Computed values

An O atom (bonded to 1 In and 2 Ga; 2.85 Å from the defect) at an O vacancy holding one H (charge +1; as H on metal; the missing O was bonded to 1 In, 2 Ga and 1 Zn; nearest metals Ga at 1.9 Å, Ga at 2.2 Å, In at 2.3 Å, Zn at 2.5 Å and Ga at 3.0 Å) in reduced-density amorphous InGaZnO₄ (ρ = 4.75 g cm⁻³) was studied in HSE06 on r2SCAN geometries (remark: such values missed their lab check; a learned potential made the glass), where its quadrupole coupling C_Q of ¹⁷O equals 5.41 MHz.
Within rev-vdW-DF2, an adlayer of acac on Ni/Si-terminated NiSi(010) (axes b < a < c) (1.16 nm² cell, acac: acetylacetonate) (remark: at best metastable in rev-vdW-DF2; a forced packing, past saturation) is found to have a work function (5.2 per nm²) of 3.50 eV and a mean Bader charge per adsorbate (5.2 per nm²) of -1.02 e.
a substrate-free HfO₂ film 2 cation layers thick, cut parallel to the (111) plane of the monoclinic P21/c crystal (pristine surface) was studied in r2SCAN+rVV10 (remark: not checked against measurements), where its mean cation Bader charge in cation layer 1 (counted from the surface, mean of both faces) equals 2.62 e.
an interstitial O₂ in amorphous InGaZnO_x (In:Ga:Zn = 5:1:3) (averaged over sites lining the voids) was studied in HISS (remark: a learned potential made the glass; not checked against measurements, and a related check on crystals missed; the sites that gave a value needn't be typical), where its effective correlation energy U equals 0.46 eV.
the second transition state in the aqueous cleavage of the Si-Br bond of SiH(SiH3)2-Br (a cluster model of silicon after a halogen's etch) by water (3 further explicit waters, in pure water, associative path; at this point: Si-Br breaks and H transfer) was studied in ωB97M-V/SMD//B3LYP-D4, where its Si-Br Wiberg bond order (bond to the leaving group) equals 0.26, its intrinsic atomic orbital charge on the central Si equals 0.54 e and its intrinsic atomic orbital charge on the leaving Br equals -0.68 e.
Hf(NO3)4 adsorbed on a-Ta₂O₅ (4.7 OH/nm²) (supercell area of 1.27 nm²) was studied in r2SCAN+rVV10 (remark: one patch of a glass that a learned potential made; the slab has a lower form), where its change in the cell's dipole moment on adsorption (positive if its positive end points outward) equals -0.77 e Å, its zero-point correction to the adsorption energy equals 0.08 eV and its harmonic entropy of adsorption (250 °C, 1 bar) equals -241 J/(mol K).
the electron-induced breakup of a free Ca(OH) molecule into atomic calcium, the OH⁺ cation and 2 outgoing electrons was studied in B2GP-PLYP-D3(BJ)//ωB97X-D3(BJ) (remark: not checked against measurements), where its thermochemical threshold energy at 0 K equals 16.92 eV.
Within LAK + Boltzmann transport with a constant mean free path, rhombohedral Zr₃O (R32) (r2SCAN-optimized geometry) (remark: the same calculation in r2SCAN missed its lab check; so anisotropic that a polycrystal's value can lie far from the mean) is found to have an apparent carrier density from the size of the mean Hall coefficient at 295 K of 0.785 ×10²² cm⁻³ and a Hall mobility at 295 K per nm of mean free path of 1.76 cm²/(V s).
An In atom (bonded to 5 O; 3.27 Å from the defect) at interstitial H (charge -1; as H on metal; nearest metals In at 2.0 Å, In at 2.0 Å, In at 2.5 Å, In at 3.0 Å and Zn at 3.1 Å) in amorphous oxide with a metal composition of In:Ga:Zn = 10:1:1 was studied in LAK on r2SCAN geometries (remark: such values missed their lab check, which had only other elements; a learned potential made the glass; usually not the lowest form at this charge; the sign means little, as η is near 1), where its quadrupole coupling C_Q of ¹¹⁵In equals 204 MHz.
Within ωB97M-V//ωB97X-D3(BJ), gaseous V(NH2)2 (name: diamidovanadium) (remark: a ground state's spin is unsure; the ion may have a lower form) is found to have a V 3d share of the extra electron's orbital in the relaxed anion of 61 %, a V 4s share of the extra electron's orbital in the relaxed anion of 30 %, a share of the extra electron's orbital in the relaxed anion that lies outside the free atoms' occupied shells of 6 % and a root-mean-square radius of the extra electron's orbital in the relaxed anion of 2.0 Å.
Within r2SCAN ΔSCF on r2SCAN+rVV10 geometries, a surface Ir atom (bonded to 9 Ir, and to Xe of the adsorbate; 1.2 Å below the adsorbate-free surface's top heavy atom) beside reacted XeF2 (split into Xe (on Ir) and 2 × F (on Ir)) on Ir(111)-(2×2) with 0.25 ML of O in fcc sites (areal coverage of 0.98 per square nanometer) (remark: its lab check passed, but had no case like this; other products may be lower) is found to have a core-level Ir 4f7/2 binding energy (from the Fermi level, calibrated to one measured line) of 60.20 eV, a core-level Ir 4f7/2 binding-energy shift (relative to the substrate's own line) of -0.60 eV, an initial-state part of the Ir 4f7/2 shift (relative to the substrate's own line) of -0.60 eV and a final-state (screening) part of the Ir 4f7/2 shift (relative to the substrate's own line) of 0.00 eV.
Within rev-vdW-DF2, Au on Pt's site beside a vacancy of Se in free-standing monolayer 1T-PtSe2 is found to have a most stable charge with Fermi level in mid gap of 0.00 e.
Within transition-state theory on ωB97M-V//r2SCAN+rVV10, the reaction N-H* + Ru(tmm)(CO)3 → N-Ru(CO)3(tmm·H)* (Ru(tmm)(CO)3 = tricarbonyl(trimethylenemethane)ruthenium) at a full inhibitor layer of benzotriazole (bound by benzotriazole + NH2* → C6H4N3* + NH3; 3.4 per nm²), less one molecule per cell, on amorphous Si₃N₄ with surface densities of 4.3 NH₂ and 4.3 NH per nm² (lateral cell area 1.16 nm², under 10 Pa of gas) (remark: not checked against measurements; from a constrained structure, not a true saddle; its edge-sharing tetrahedra may be unusually reactive; one patch of a glass that a learned potential made; the product can fall back, so it assumes a further step that takes 1 s; the slab has a lower form; the true top may be higher; with estimated vibrations) is found to have a log10 of the net rate per site in s⁻¹, ignoring competing reactions (150 °C) of -16.3, a log10 of the net rate per site in s⁻¹, ignoring competing reactions (250 °C) of -15.8 and a log10 of the net rate per site in s⁻¹, ignoring competing reactions (350 °C) of -15.4.
The band of the skeletal bend at Zr bonded to Cl and six O (mixed with the Hf-O stretch of O bonded to Hf and two Zr; bend of OH bonded to Hf and Zr; one mode per cell) at the reacting site after the step O-H* + HfCl4 → O-HfCl3* + HCl on hydroxylated (-111) surface of monoclinic ZrO₂ with 4.5 bridging OH groups per nm² (simulation cell of 1.3 nm²) was studied in rev-vdW-DF2 (remark: not checked against measurements; the product may have lower forms), where its infrared intensity (per cell, field normal to the surface) equals 100 km/mol.
Within rev-vdW-DF2, surface-bound CH₃CH₂CH₃ on silicon-terminated tetragonal MoSi₂(112) (remark: this method missed its lab check) is found to have an adsorption energy (negative if bound) of -0.32 eV and a formation energy (against CH4(g) and H2(g)) of 1.02 eV.
the aqueous cleavage of the Si-N bond of Si(NH2)(OH)2-NH2 (a cluster model of silicon nitride) by HF (3 further explicit waters, etchant at 1 mol/L, an alternative to the lowest path found, associative path) was studied in PBE0-D3(BJ)/SMD//B3LYP-D4 (remark: this method missed its lab check; ωB97M-V's Si-N barriers are far below those from measured etch rates), where its Gibbs energy barrier at 25 °C (largest rise from the reactants or any minimum reached first) equals 37.6 kJ/mol.